We ran time-dependent LDA on Pd5HgIn4 [R-3m] and found that its position of the main maximum of −Im(1/ε) in TD-DFT is 19.2 eV. We ran r2SCAN on CdLiP [P6$_3$mc, hexagonal] and found that its mean atomic volume is 18.9 Å³/atom. We ran r2SCAN on lithium hexafluoroniobate [R$\bar{3}$, rhombohedral] and found that its high-frequency dielectric constant is 2.30. When UB$_6$ [Pm$\bar{3}$m, cubic] is calculated with r2SCAN, the maximum magnetic moment on an individual atom is 2.50 Bohr magnetons, the saturation magnetic polarisation J$_s$ is 0.00 T, the absolute spin polarisation at the Fermi level is 0.0 % and the energy of the lowest non-ferromagnetic order relative to the ferromagnetic state is -61 meV per magnetic atom.